DFT (LDA) gives a neutral Al-on-Mo antisite (Al<sub>Mo</sub>) in cubic Ti<sub>2</sub>MoAl in Fm-3m (cell size N<sub>atoms</sub> = 32) a density of states within about 0.4 eV of the Fermi energy of 0.625 states/eV per atom.
PBE+D3(BJ) gives a neutral C-on-Si antisite (C<sub>Si</sub>) in orthorhombic SiC in Cmmm (cell size N<sub>atoms</sub> = 28) a mean outward displacement of first-shell atoms from the defect site of -0.286 Å and a max. displacement of host atoms of 0.295 Å.